Calculated properties

With ωB97M-V/SMD//B3LYP-D4 with no outer waters, we obtain for aqueous [RuO(C3H2O4)(H2O)3] (octahedral, triplet, ligand bound by 2 carboxyl O; ligand, in any protonation state: malonate) a Ru–O(carboxyl) Wiberg bond index of 0.46, a Wiberg bond index for Ru–O(oxido) of 1.63, a WBI_min(Ru–OH2) of 0.18 and a highest Wiberg bond index (WBI) between Ru and a coordinated water molecule of 0.28.